compound; system; functional; remark; molecular adsorption energy (negative if bound) [eV]
amorphous TiO₂ with 4.1 OH per 100 Å² of surface; "HfCl4 adsorbed on a full inhibitor layer of acetylacetone (enol) (bound by Hacac + OH* → C5H7O2* + H2O; 2.0 per nm²), less one molecule per cell,, surface cell area 1.46 nm²"; r2SCAN+rVV10; "not checked against measurements; a better pose may have been missed; one patch of a glass that a learned potential made"; -1.69
amorphous SiO2 with 4.1 OH per nm²; "bis(cyclopentadienyl)dihydridomolybdenum adsorbed on a full inhibitor layer of bis(dimethylamino)dimethylsilane (bound by SiMe2(NMe2)2 + H* → SiC4H12N* + C2H7N; 2.1 per nm²), less one molecule per cell,, 1.45 nm² cell"; ωB97M-V//r2SCAN+rVV10; "not checked against measurements; one patch of a glass that a learned potential made; the reference layer relaxed to a lower form; the slab has a lower form"; -0.88
pristine Ru(0001); "tricarbonyl(1,3-cyclohexadiene)ruthenium adsorbed on a full inhibitor layer of 3-hexyne (bound by hexyne → C6H9* + ½ H2; 3.2 per nm²), less one molecule per cell,, surface cell area 1.57 nm²"; optB88-vdW//r2SCAN+rVV10; "not checked against measurements; it binds more strongly between the inhibitors"; -0.71
bare Mo(110); methoxytrimethylsilane adsorbed, 1.12 nm² cell; r2SCAN+rVV10; -; -1.05